With PBE+rVV10L, we obtain for Hf4C3Si [P63/mmc, #194] (remark: doubtful) a D(E) averaged from about 0.4 eV below to about 0.4 eV above E_F of 0.198 states/eV per atom.
With WC, we obtain for CoNi4Si10 [Immm] (+2% biaxial strain in the (010) plane) (remark: doubtful: the average over energy may be far from the value at the Fermi level itself, and can even change the other way) a D(E) averaged from about 0.4 eV below to about 0.4 eV above E_F of 0.227 states/eV per atom.
Calculations on WZrGe2Si2 [Amm2, #38] with DFT (PBE) yield a D(E) averaged from about 0.4 eV below to about 0.4 eV above E_F of 0.352 states/eV per atom.
With SCAN, we obtain for Co3Ni5B4 [Amm2, #38] a D(E) averaged from about 0.4 eV below to about 0.4 eV above E_F of 0.643 states/eV per atom, a spin polarization near the Fermi level of -40.51 % and a largest atomic spin magnetic moment of 1.397 μ_B.
Calculations on TaW2Mo3N6 [P3m1, #156] (+1.5% (11-20) biaxial strain, out-of-plane dimension fixed) with DFT (PBEsol) yield a D(E) averaged from about 0.4 eV below to about 0.4 eV above E_F of 0.709 states/eV per atom, a strain-induced change in total energy of 11.60 meV/atom and a direction-averaged in-plane stress σ_ip (positive for tension) of 10.30 GPa.
Calculations on WHf2SiO8 [P3m1, #156] with DFT (PBEsol) yield a D(E) averaged from about 0.4 eV below to about 0.4 eV above E_F of 0.376 states/eV per atom.
With DFT (PBEsol), we obtain for HfZr4NbN6 [Cm, #8] ((001) in-plane biaxial strain of +3%) a D(E) averaged from about 0.4 eV below to about 0.4 eV above E_F of 0.364 states/eV per atom, a strain-induced change in total energy of 35.56 meV/atom and a direction-averaged in-plane stress σ_ip (positive for tension) of 15.80 GPa.
With WC, we obtain for an ultrathin sheet of I a D(E) averaged from about 0.4 eV below to about 0.4 eV above E_F of 0.491 states/eV per atom.
Calculations on rhombohedral Sb [R-3m, #166] with WC (remark: doubtful) yield a D(E) averaged from about 0.4 eV below to about 0.4 eV above E_F of 0.164 states/eV per atom.
With DFT (PBEsol), we obtain for Cu2SnO4 [Fd-3m, #227] a D(E) averaged from about 0.4 eV below to about 0.4 eV above E_F of 0.580 states/eV per atom, a spin polarization near the Fermi level of -70.04 % and a largest atomic spin magnetic moment of 0.623 μ_B.
Calculations on CuZnCr4O8 [I-4m2, #119] with DFT (PBEsol) yield a D(E) averaged from about 0.4 eV below to about 0.4 eV above E_F of 0.349 states/eV per atom and a largest atomic spin magnetic moment of 2.150 μ_B.
With r2SCAN meta-GGA, we obtain for H2MnFeO4 [Pmc21, #26] (ε_[010] = -0.5%, uniaxial) a D(E) averaged from about 0.4 eV below to about 0.4 eV above E_F of 0.228 states/eV per atom, a spin polarization near the Fermi level of -100 %, a largest atomic spin magnetic moment of 3.991 μ_B, a strain-induced change in total energy of 0.142 meV/atom and a tension-positive uniaxial stress of -0.745 GPa.